Calculated properties

[r2SCAN meta-GGA] amorphous InZnO_x (In/Zn = 1/3), O atom (bonded to 1 In and 3 Zn; to 4 Zn without the defect; 2.95 Å from the defect) at an O vacancy (charge +2; the missing O was bonded to 1 In and 2 Zn; nearest metals Zn at 2.2 Å, In at 2.2 Å, Zn at 2.2 Å, Zn at 2.5 Å and Zn at 2.8 Å) (remark: not checked against measurements; a learned potential made the glass; without the cell's charged background, about 0.2 eV higher per unit of positive charge; with the core hole its sign may differ): initial-state O 1s binding-energy shift (relative to its element's mean in the defect-free film) = 0.30 eV, initial-state O 1s binding-energy shift (relative to the same atom without the defect) = -0.01 eV
[r2SCAN meta-GGA] amorphous In-Ga-Zn oxide (In:Ga:Zn = 2:1:1), O atom (bonded to 2 In, 1 Ga and 1 Zn; 3.25 Å from the defect) at an O vacancy (charge 0; the missing O was bonded to 1 In, 2 Ga and 1 Zn; nearest metals Ga at 1.6 Å, Ga at 1.6 Å, In at 2.2 Å, Zn at 2.4 Å and In at 3.7 Å) (remark: not checked against measurements; a learned potential made the glass; with the core hole its sign may differ): initial-state O 1s binding-energy shift (relative to its element's mean in the defect-free film) = 0.56 eV, initial-state O 1s binding-energy shift (relative to the same atom without the defect) = 0.06 eV
[r2SCAN meta-GGA] In-Ga-Zn oxide (amorphous, 5:1:6 metal atomic ratio), O atom (bonded to 1 In and 3 Zn; to 2 In and 2 Zn without the defect; 2.88 Å from the defect) at an O vacancy holding one H (charge -1; as H on metal; the missing O was bonded to 4 Zn; nearest metals Zn at 1.8 Å, Zn at 1.9 Å, Zn at 2.1 Å, Zn at 2.1 Å and Ga at 3.5 Å) (remark: not checked against measurements; a learned potential made the glass; it may ionize in a larger cell; metals trap two of the electrons, and in HSE06 such forms are almost never as stable as charge +1; without the cell's charged background, about 0.2 eV higher per unit of positive charge; with the core hole its sign may differ): initial-state O 1s binding-energy shift (relative to its element's mean in the defect-free film) = -0.33 eV, initial-state O 1s binding-energy shift (relative to the same atom without the defect) = -0.60 eV
[r2SCAN meta-GGA] In-Ga-Zn oxide (amorphous, 2:3:1 metal atomic ratio), O atom (bonded to 1 In, 1 Ga and 2 Zn; 3.85 Å from the defect) at interstitial H (charge -1; as a hydroxyl; nearest metals Ga at 2.1 Å, Ga at 2.3 Å, In at 2.4 Å, Zn at 2.7 Å and Zn at 3.2 Å) (remark: not checked against measurements; a learned potential made the glass; the structure isn't a minimum in HSE06; metals trap two of the electrons, and in HSE06 such forms are almost never as stable as charge +1; without the cell's charged background, about 0.2 eV higher per unit of positive charge; with the core hole its sign may differ): initial-state O 1s binding-energy shift (relative to its element's mean in the defect-free film) = 0.11 eV, initial-state O 1s binding-energy shift (relative to the same atom without the defect) = 0.04 eV
[r2SCAN meta-GGA] amorphous InGaO_x (In/Ga = 2/1), O atom (bonded to 2 In and 1 Ga; 3.19 Å from the defect) at an O vacancy holding two H (charge +2; as one H on metal and a hydroxyl; the missing O was bonded to 2 In and 2 Ga; nearest metals Ga at 1.9 Å, In at 2.2 Å, In at 2.3 Å, Ga at 3.3 Å and Ga at 3.5 Å) (remark: not checked against measurements; a learned potential made the glass; without the cell's charged background, about 0.2 eV higher per unit of positive charge; with the core hole its sign may differ): initial-state O 1s binding-energy shift (relative to its element's mean in the defect-free film) = -0.51 eV, initial-state O 1s binding-energy shift (relative to the same atom without the defect) = 0.04 eV
[r2SCAN meta-GGA] In-Ga-Zn oxide (amorphous, 10:1:1 metal atomic ratio), O atom (bonded to 3 In and 1 Ga; 2.75 Å from the defect) at interstitial H (charge -1; as a hydroxyl; nearest metals Ga at 2.5 Å, In at 2.7 Å, In at 2.9 Å, In at 2.9 Å and In at 2.9 Å) (remark: not checked against measurements; a learned potential made the glass; metals trap two of the electrons, and in HSE06 such forms are almost never as stable as charge +1; without the cell's charged background, about 0.2 eV higher per unit of positive charge; with the core hole its sign may differ): initial-state O 1s binding-energy shift (relative to its element's mean in the defect-free film) = -0.08 eV, initial-state O 1s binding-energy shift (relative to the same atom without the defect) = -0.13 eV
[r2SCAN meta-GGA] amorphous In-Ga-Zn oxide (In:Ga:Zn = 1:3:2), O atom (bonded to 1 In, 2 Ga and 1 Zn; 2.68 Å from the defect) at interstitial H (charge -1; as a hydroxyl; nearest metals Ga at 2.4 Å, Zn at 2.5 Å, In at 2.6 Å, Zn at 2.8 Å and Zn at 2.8 Å) (remark: not checked against measurements; a learned potential made the glass; metals trap two of the electrons, and in HSE06 such forms are almost never as stable as charge +1; without the cell's charged background, about 0.2 eV higher per unit of positive charge; with the core hole its sign may differ): initial-state O 1s binding-energy shift (relative to its element's mean in the defect-free film) = -0.45 eV, initial-state O 1s binding-energy shift (relative to the same atom without the defect) = -0.04 eV
[r2SCAN meta-GGA] amorphous In-Zn oxide (In:Zn = 1:2), O atom (neighbours Zn at 1.95 Å (which has 4 O), Zn at 2.03 Å (4 O), Zn at 2.06 Å (4 O), In at 2.18 Å (6 O)), defect-free, quenched sample 6 (remark: not checked against measurements; a learned potential made the glass): initial-state O 1s binding-energy shift (relative to its element's mean in the defect-free film) = 0.32 eV
[r2SCAN meta-GGA] In2O3 with an amorphous structure, O atom (bonded to 3 In; to 4 In without the defect; 3.65 Å from the defect) at an O vacancy (charge 0; the missing O was bonded to 4 In; nearest metals In at 2.0 Å, In at 2.1 Å, In at 2.3 Å, In at 2.8 Å and In at 3.4 Å) (remark: not checked against measurements; a learned potential made the glass; the structure isn't a minimum in HSE06; it may ionize in a larger cell; with the core hole its sign may differ): initial-state O 1s binding-energy shift (relative to its element's mean in the defect-free film) = -0.28 eV, initial-state O 1s binding-energy shift (relative to the same atom without the defect) = 0.00 eV
[r2SCAN meta-GGA] amorphous In-Ga oxide (In:Ga = 1:1), O atom (bonded to 2 In and 1 Ga; 3.80 Å from the defect) at an O vacancy holding one H (charge +1; as H on metal; the missing O was bonded to 2 In and 2 Ga; nearest metals Ga at 2.1 Å, In at 2.2 Å, Ga at 2.4 Å, In at 2.9 Å and In at 3.4 Å) (remark: not checked against measurements; a learned potential made the glass; the structure isn't a minimum in HSE06; without the cell's charged background, about 0.2 eV higher per unit of positive charge; with the core hole its sign may differ): initial-state O 1s binding-energy shift (relative to its element's mean in the defect-free film) = 0.23 eV, initial-state O 1s binding-energy shift (relative to the same atom without the defect) = -0.02 eV
[r2SCAN meta-GGA] Ga2O3 with an amorphous structure, O atom (bonded to 3 Ga; 3.83 Å from the defect) at an O vacancy holding two H (charge +2; as one H on metal and a hydroxyl; the missing O was bonded to 3 Ga; nearest metals Ga at 1.8 Å, Ga at 1.9 Å, Ga at 2.3 Å, Ga at 3.0 Å and Ga at 3.7 Å) (remark: not checked against measurements; a learned potential made the glass; without the cell's charged background, about 0.2 eV higher per unit of positive charge; with the core hole its sign may differ): initial-state O 1s binding-energy shift (relative to its element's mean in the defect-free film) = 0.32 eV, initial-state O 1s binding-energy shift (relative to the same atom without the defect) = 0.18 eV
[r2SCAN meta-GGA] amorphous InGaZnO4, O atom (bonded to 1 In, 2 Ga and 1 Zn; 2.59 Å from the defect) at an O vacancy holding one H (charge -1; as H on metal; the missing O was bonded to 2 Ga and 1 Zn; nearest metals Ga at 1.5 Å, Ga at 1.5 Å, Zn at 2.0 Å, Zn at 3.8 Å and In at 3.8 Å) (remark: not checked against measurements; a learned potential made the glass; metals trap two of the electrons, and in HSE06 such forms are almost never as stable as charge +1; without the cell's charged background, about 0.2 eV higher per unit of positive charge; with the core hole its sign may differ): initial-state O 1s binding-energy shift (relative to its element's mean in the defect-free film) = 0.16 eV, initial-state O 1s binding-energy shift (relative to the same atom without the defect) = -0.17 eV